{"formula": "5-layer stack of WS2 in AbA BcB CaC AcA BaB stacking", "case": "bottom-up stacking notation, uppercase anions", "xc": "rev-vdW-DF2", "remark": "not checked against measurements", "spacing between the facing atomic planes of layers 1 and 2 (from the bottom) [Å]": 3.051, "spacing between the facing atomic planes of layers 2 and 3 (from the bottom) [Å]": 3.050, "spacing between the facing atomic planes of layers 3 and 4 (from the bottom) [Å]": 3.055, "spacing between the facing atomic planes of layers 4 and 5 (from the bottom) [Å]": 3.051}
{"formula": "3 ML film of WSe2 with layer sequence (AbA)(BcB)(CaC)", "case": "bottom-up stacking notation, uppercase anions", "xc": "DFT-LDA", "remark": "not checked against measurements", "spacing between the facing atomic planes of layers 1 and 2 (from the bottom) [Å]": 3.080, "spacing between the facing atomic planes of layers 2 and 3 (from the bottom) [Å]": 3.081}
{"formula": "5-layer stack of BN in Ab Bc Cb Bc Ca stacking", "case": "bottom-up stacking notation, uppercase anions", "xc": "DFT-LDA", "remark": "not checked against measurements", "spacing between the facing atomic planes of layers 1 and 2 (from the bottom) [Å]": 3.229, "spacing between the facing atomic planes of layers 2 and 3 (from the bottom) [Å]": 3.254, "spacing between the facing atomic planes of layers 3 and 4 (from the bottom) [Å]": 3.248, "spacing between the facing atomic planes of layers 4 and 5 (from the bottom) [Å]": 3.224}